Computed values

HSE06 on r2SCAN+rVV10 geometries predicts that Si:ZrO2 (monoclinic P21/c, 12.5% cation substitution, adjacent cation planes ⊥ polar-phase a axis filled in sequence) (unstrained Zr28Si4O64 supercell) (remark: not checked against measurements) has a theoretical band gap (counting any defect levels) of 4.99 eV.

HSE06 on r2SCAN+rVV10 geometries predicts that Pca2₁ HfO2 with 12.5% Dy on cation sites, compensated by vacancies on 3.12% of O sites (0 GPa, one Hf28Dy4O62 quasirandom supercell, spatially uniform +P to −P switching, tetragonal pathway) (remark: 4f levels left out) has a theoretical band gap (at the transition state) of 5.61 eV.

HSE06 on r2SCAN+rVV10 geometries gives Hf0.5Zr0.5O2 (Pca2₁) doped with Ce at 6.25% of the cation sublattice (film orientation (001), +1% biaxial strain, Hf15Zr15Ce2O64 simulation cell, one quasi-random structure) (remark: not checked against measurements) a theoretical band gap (counting any defect levels) of 3.92 eV.

r2SCAN+rVV10 predicts that antipolar orthorhombic (Pbca) Hf0.5Zr0.5O2 co-doped with 12.5 cat.% Lu and 12.5 cat.% Ta (no applied stress, one SQS realization with cell contents Hf12Zr12Lu4Ta4O64) (remark: not checked against measurements) has a theoretical band gap (counting any defect levels) of 3.91 eV.

r2SCAN+rVV10 gives a bilayer of WSSe (Se-W-S from the bottom) on MoSSe (S-Mo-Se from the bottom) in AbA CbC stacking (stacking sequence read from the bottom up, capital letters denote anions, lattice-matched by strain) (remark: not checked against measurements) a theoretical band gap of 1.40 eV.

DFT-HSE06 gives the tetragonal (P42/nmc) phase of ZrO2 doped with Cr on 6.25% of cation sites, with 1.56% of the O sites vacant for charge compensation (no applied stress, one SQS realization with cell contents Zr30Cr2O63) (remark: not checked against measurements; the tetragonal cell is distorted, and is tetragonal only on average) a theoretical band gap (counting any defect levels) of 3.98 eV.

HSE06 on r2SCAN+rVV10 geometries predicts that the monoclinic P21/c phase of Hf0.5Zr0.5O2 with 12.5% substitutional P on the cation sublattice, compensated by vacancies on 3.12% of the same sublattice (no applied stress, one SQS realization with cell contents Zr14Hf13P4O64) (remark: not checked against measurements) has a theoretical band gap (counting any defect levels) of 5.11 eV.

DFT (LDA) predicts that tetragonal (P42/nmc) ZrO2 with Ca on 3.12% of the cation sites, compensating vacancies on 1.56% of the O sites and uncompensated vacancies on 1.56% of the O sites (stress-free, one quasi-random Zr31CaO62 cell) (remark: not checked against measurements) has a theoretical band gap (counting any defect levels) of 0.96 eV.

HSE06 on r2SCAN+rVV10 geometries predicts that Zn/Ta co-substituted GaN in the layered hexagonal phase, kept flat, with cation-site fractions of 16.7% and 8.33%, respectively (no applied stress, one SQS realization with cell contents Ga36Zn8Ta4N48) (remark: this method missed its lab check) has a theoretical band gap (counting any defect levels) of 2.39 eV.

HSE06 on r2SCAN+rVV10 geometries predicts that wurtzite Al0.75Sc0.25N with Ga on 25% of the cation sites (stress-free, one quasi-random Al24Sc12Ga12N48 cell, lowest unconstrained path found for polarization reversal in 48 formula units) has a theoretical band gap (at the transition state) of 4.02 eV.

HSE06 on r2SCAN+rVV10 geometries predicts that polar orthorhombic (Pca21) ZrO2 with Y on 6.25% of the cation sites and Nb on 6.25% of the cation sites ((001) film, -2% biaxial strain, Zr28Y2Nb2O64 SQS cell, homogeneous polarization switching via the tetragonal phase) has a theoretical band gap (at the transition state) of 4.80 eV.

DFT (LDA) predicts that HfO2 in the orthorhombic Pbcn structure with 6.25% Ce substitution on the cation sublattice (coherent with the (001) plane of the polar phase at -2% biaxial strain, in its own most stable orientation, one SQS supercell (Hf30Ce2O64)) (remark: not checked against measurements) has a theoretical band gap (counting any defect levels) of 2.30 eV.

HSE06 on r2SCAN+rVV10 geometries predicts that Pca2₁ Hf0.5Zr0.5O2 with 3.12% Mg on cation sites, compensated by vacancies on 1.56% of O sites (Zr16Hf15MgO63 SQS (one configuration), (111) film strained biaxially by +3%, collective polarization reversal with role reversal of polar and spacer layers) (remark: another path to the same state is lower) has a theoretical band gap (at the transition state) of 5.46 eV.

HSE06 on r2SCAN+rVV10 geometries predicts that w-ZnO:Sr with Sr at 25% of cation sites (zero external stress, single Zn36Sr12O48 SQS cell, lowest-lying free (unconstrained) switching path found, 48-f.u. cell) has a theoretical band gap (at the transition state) of 2.91 eV.

DFT-HSE06 gives polar orthorhombic (Pca21) Hf0.5Zr0.5O2 with Co on 9.38% of the cation sites and compensating vacancies on 4.69% of the O sites (stress-free, one quasi-random Zr15Hf14Co3O61 cell) (remark: not checked against measurements) a theoretical band gap (counting any defect levels) of 3.96 eV.

DFT (LDA) predicts that a 5-layer stack of WS2 in AbA BcB CaC BcB AbA stacking (sites lettered from the bottom, anions in capitals) (remark: not checked against measurements) has a theoretical band gap of 0.95 eV.

HSE06 on r2SCAN+rVV10 geometries gives (Zn, Hf)-codoped w-GaN with Zn on 16.7% and Hf on 16.7% of cation sites (film orientation (0001), -2% biaxial strain, Ga32Zn8Hf8N48 simulation cell, one quasi-random structure) (remark: this method missed its lab check) a theoretical band gap (counting any defect levels) of 2.55 eV.

r2SCAN+rVV10 predicts that the (110)-oriented 180° domain wall in tetragonal BaTiO3 (-2.5% epitaxial strain, polar axis along the film normal) (remark: not checked against measurements) has a theoretical band gap (of a single domain, on the supercell's k-mesh) of 2.35 eV, a theoretical band gap (with the walls, on the supercell's k-mesh) of 2.33 eV, a ΔE_VBM relative to a single domain of 0.00 eV and a ΔE_CBM (vs. single domain) of -0.01 eV.

DD-PBE0 on r2SCAN+rVV10 geometries predicts that anatase TiO2 with 1 Y for Ti and 1 F for O in 8 formula units (lowest arrangement found, stress-free, space group Cm) (remark: not checked against measurements; functionals give different space groups) has a theoretical band gap of 3.66 eV.

r2SCAN+rVV10 gives layered hexagonal (held flat) Al0.67Sc0.33N with Ga on 33.3% of the cation sites (stress-free, one quasi-random Sc16Al16Ga16N48 cell) (remark: the same calculation in HSE06 missed its lab check) a theoretical band gap (counting any defect levels) of 2.13 eV.

HSE06 on r2SCAN+rVV10 geometries predicts that HfO2 in the polar orthorhombic Pca2_1 structure with Ce replacing 12.5% of the cations, the dopants filling adjacent (001) cation planes of the polar phase in turn (unstrained Hf28Ce4O64 supercell) (remark: not checked against measurements) has a theoretical band gap (counting any defect levels) of 3.88 eV.

HSE06 on r2SCAN+rVV10 geometries predicts that AbA/BaB/AcA/CaC-stacked 4-layer MoS2 (stacking notation starts at the bottom, capitals mark anions) (remark: not checked against measurements) has a theoretical band gap of 1.54 eV.

DFT-r2SCAN predicts that zinc-blende-type Al0.75Sc0.25N alloyed with Si, with cation-site fractions of 6.25% Si and 2.08% compensating vacancies (no applied stress, one SQS realization with cell contents Al32Sc12Si3N48) (remark: the same calculation in HSE06 missed its lab check) has a theoretical band gap (counting any defect levels) of 2.35 eV.

HSE06 on r2SCAN+rVV10 geometries predicts that the tetragonal (P42/nmc) phase of ZrO2 doped with Ca on 3.12% of cation sites, with 1.56% of the O sites vacant for charge compensation (coherent with the (111) plane of the polar phase at +2% biaxial strain, in its own most stable orientation, one SQS supercell (Zr31CaO63)) (remark: not checked against measurements; the tetragonal cell is distorted, and is tetragonal only on average) has a theoretical band gap (counting any defect levels) of 5.45 eV.

HSE06 on r2SCAN+rVV10 geometries predicts that the 180° polarization domain wall on the (100) plane of orthorhombic HfO2 (space group No. 29, Pca2_1) (tetragonal distortion pattern preserved, polar layers offset by half a unit cell, strain perpendicular to the polar axis of 0% along a and -1.5% along b) (remark: not checked against measurements) has a theoretical band gap (of a single domain, on the supercell's k-mesh) of 6.12 eV, a theoretical band gap (with the walls, on the supercell's k-mesh) of 6.12 eV, a ΔE_VBM relative to a single domain of 0.02 eV and a ΔE_CBM (vs. single domain) of 0.02 eV.

HSE06 on r2SCAN+rVV10 geometries predicts that a 3-layer stack of H-MoTe2 in AbA BcB CaC stacking (stacking notation starts at the bottom, capitals mark anions) (remark: not checked against measurements) has a theoretical band gap of 1.40 eV.

DFT-HSE06 predicts that Ce-doped monoclinic Hf0.25Zr0.75O2 (P21/c) with 3.12% of cation sites substituted (no applied stress, one SQS realization with cell contents Zr24Hf7CeO64) (remark: not checked against measurements) has a theoretical band gap (counting any defect levels) of 4.22 eV.

DFT-HSE06 predicts that (Ca, Ge)-codoped w-AlN with Ca on 16.7% and Ge on 16.7% of cation sites (no applied stress, one SQS realization with cell contents Al32Ca8Ge8N48) (remark: this method missed its lab check) has a theoretical band gap (counting any defect levels) of 2.96 eV.

HSE06 on r2SCAN+rVV10 geometries gives Al,Ge-codoped polar orthorhombic (Pca2_1) Hf0.5Zr0.5O2 with Al on 6.25% and Ge on 3.12% of the cation sites and compensating vacancies on 1.56% of the O sites (no applied stress, one SQS realization with cell contents Zr15Hf14Al2GeO63) (remark: not checked against measurements) a theoretical band gap (counting any defect levels) of 5.20 eV.

HSE06 on r2SCAN+rVV10 geometries predicts that polar orthorhombic (Pca21) ZrO2 with Y on 6.25% of the cation sites and Ta on 6.25% of the cation sites (no applied stress, one SQS realization with cell contents Zr28Y2Ta2O64) (remark: not checked against measurements) has a theoretical band gap (counting any defect levels) of 5.27 eV.

DFT (LDA) predicts that rutile-type TiO2 with 6 Hf substituted for Ti per 8 formula units (Cm (No. 8), one SQS, σij = 0) (remark: not checked against measurements) has a theoretical band gap of 2.67 eV.

DFT-PBEsol gives (In, Y)-codoped w-AlN with In on 4.17% and Y on 4.17% of cation sites (no applied stress, one SQS realization with cell contents Al44In2Y2N48) (remark: the same calculation in HSE06 missed its lab check) a theoretical band gap (counting any defect levels) of 3.46 eV.